ωB97M-V//ωB97X-D3(BJ) gives gaseous SrI2 (name: strontium diiodide) an I 5p character of the orbital vacated on vertical ionization of 98 % and an rms radius of the hole orbital for vertical ionization of 2.3 Å.

HSE gives defect complex of an oxygen vacancy and an added nitrogen atom near the a-HfO$_{2}$/a-InGaZn$_{4}$O$_{7}$ heterointerface (1.0 Å into the amorphous HfO2 from interface 1) (remark: one site in one model; a metastable level; the glass itself may hold the carrier; this method missed its lab check) a Fermi level above the amorphous InGaZn$_{4}$O$_{7}$ VBM at which charge states 0 and -1 have equal formation energy of 2.11 eV.